Calculated properties

Compound	System	Functional	Remark	¹³C isotropic hyperfine parameter a_iso [MHz]	¹³C anisotropic hyperfine parameter b (A∥ = a + 2b) [MHz]	Voronoi atomic spin population ρ [electrons]
4H-SiC	vacancy–S complex (V(Si)–S(C)), 4H polytype, charge +1, spin 3/2, on the hexagonal site of Si and the quasi-cubic site of C, about Cs symmetry, nucleus: C with 4 Si at 1.88 to 1.90 Å, 2.91 Å from the atom with the most spin, mean of 2 alike	PBEsol on HSE06 geometries	a state with opposed spins is lower; the ground state is unsure	5.39	1.63	0.045
diamond (C)	Sn–Be complex (Sn(C)–Be(C)), charge +1, spin 1/2, about Cs symmetry, nucleus: C with 4 C at 1.52 to 1.56 Å, 1.52 Å from the atom with the most spin, mean of 2 alike	PBEsol on HSE06 geometries	-	-4.21	2.42	0.015